When orthorhombic Rb$_2$CrF$_5$ (space group Pnma) (300 K) is calculated with r2SCAN+U, the frequency below which heat is carried (50%) is 43 cm-1 and the frequency below which heat is carried (90%) is 236 cm-1.
When Sr4Cu2Fe3O8Se2 (space group I4/mmm) is calculated with r²SCAN, the rms displacement along one axis at 0 K (Sr) is 0.041 Å, the rms displacement along one axis at 0 K (Cu) is 0.053 Å, the rms displacement along one axis at 0 K (Fe) is 0.038 Å, the rms displacement along one axis at 0 K (O) is 0.062 Å and the rms displacement along one axis at 0 K (Se) is 0.043 Å.
When Mg2GaSbN4 (space group Pmn21) (at 600 K) is calculated with r²SCAN, the cubic forces at classical thermal displacements percent of harmonic is 21, the four phonon percent of heat carrying phonons scattering is 6 and the tunnelling percent of conductivity is 1.
When monoclinic Pb$_3$SbBr$_3$ (space group P2$_1$/m) is calculated with r2SCAN+rVV10 (remark: without LO-TO splitting), the top optical phonon is 132 cm⁻¹.
When Rb2MnO3 (space group Cmcm) is calculated with r2SCAN+U, the rms displacement along one axis at 0 K (Rb) is 0.050 Å, the rms displacement along one axis at 0 K (Mn) is 0.039 Å and the rms displacement along one axis at 0 K (O) is 0.066 Å.
When orthorhombic BaIn$_2$Te$_4$ (space group Cccm) (300 K) is calculated with r2SCAN+rVV10, the cubic forces at classical thermal displacements percent of harmonic is 21, the four phonon percent of heat carrying phonons scattering is 9 and the tunnelling percent of conductivity is 5.
We ran r²SCAN on rhombohedral Cu$_3$MoO$_3$F$_3$ (space group R3) (remark: signs depend on the cell's orientation) and found that its electrons' part of the Pockels coefficient (r33) is -6.09 pm/V, its electrons' part of the Pockels coefficient (r13) is 1.56 pm/V, its electrons' part of the Pockels coefficient (r51) is 3.05 pm/V, its electrons' part of the Pockels coefficient (r22) is -0.68 pm/V, its electrons' part of the Pockels coefficient (r41) is 0.00 pm/V and its electrons' part of the Pockels coefficient (r11) is -0.17 pm/V.
When gamma-zinc orthophosphate (300 K) is calculated with r²SCAN, the cubic forces at classical thermal displacements percent of harmonic is 13, the four phonon percent of heat carrying phonons scattering is 20 and the tunnelling percent of conductivity is 33.
When holes in PtSnTe (space group Pca21) is calculated with HSE06 + SOC, the highest power factor over relaxation time (300 K) is 24 ×10¹⁰ W/(m K² s), the highest power factor over relaxation time (600 K) is 62 ×10¹⁰ W/(m K² s) and the highest power factor over relaxation time (900 K) is 88 ×10¹⁰ W/(m K² s).
When tetragonal Ba$_2$SrFe$_2$O$_6$ (space group I4/mmm) (300 K) is calculated with r2SCAN+U, the median free path (heat carriers) is 40 nm, the median speed (heat carriers) is 2.8 km/s and the median lifetime (heat carriers) is 12 ps.
When orthorhombic potassium plumbate (space group Pnma) (300 K) is calculated with r²SCAN, the median speed (heat carriers along the worst direction) is 1.2 km/s and the median lifetime (heat carriers along the worst direction) is 6.4 ps.
We ran r²SCAN on monoclinic Y$_2$O(CN$_2$)$_2$ (space group C2/c) (600 K) and found that its frequency below which heat is carried in 100 nm grains (50%) is 79 cm-1 and its frequency below which heat is carried in 100 nm grains (90%) is 237 cm-1.